Simulation summary

Task: estimate the AM05 result for the (100) surface of tetragonal InGaAs2 (No. 115) (14.5 Å film).
Answer: ionization energy 4.68 eV

Task: estimate the r2SCAN+D3(BJ)-ATM result for the (100) surface of tetragonal Li2AcBS4 (No. 121) (12.6 Å film).
Answer: ionization energy 6.21 eV